First-principles data

Within DFT-r2SCAN, Sc$_2$FeSi$_2$ (C2/m, no. 12) is found to have an incompressibility of 110 GPa.

YTaC$_2$ (R$\bar{3}$m, no. 166) was studied in DFT-r2SCAN, where its incompressibility equals 221 GPa.

Within DFT-r2SCAN, Na$_6$Be$_8$O$_{11}$ (P$\bar{1}$, no. 2) is found to have an incompressibility of 75 GPa.

Sr$_2$Al$_2$SiO$_7$ (P2$_1$, no. 4) was studied in DFT-r2SCAN, where its incompressibility equals 106 GPa.

Within DFT-r2SCAN, Ag$_3$Ni$_4$ScO$_{12}$ (Im$\bar{3}$, no. 204) is found to have an incompressibility of 218 GPa.

actinium phosphide (P6$_3$/mmc, no. 194) was studied in r2SCAN+rVV10, where its incompressibility equals 55 GPa.

Within DFT-r2SCAN, Sc12Co6Sb (Im-3) is found to have an incompressibility of 78 GPa.

Within DFT-r2SCAN, ThFe$_3$Al$_2$ (Cmmm, no. 65) is found to have an incompressibility of 108 GPa.